First-principles data

1. Nb₄CS₅ (C2/m, No. 12): DFT-r2SCAN small-sphere absorption in water over the 400–700 nm range 15 μm²/μm³, small-sphere absorption in water over the 700–1350 nm range 3.7 μm²/μm³
2. Rh-Fe-Al compound Rh₂FeAl (P4/mmm, No. 123): DFT-r2SCAN small-sphere absorption in water over the 400–700 nm range 10 μm²/μm³, small-sphere absorption in water over the 700–1350 nm range 5.3 μm²/μm³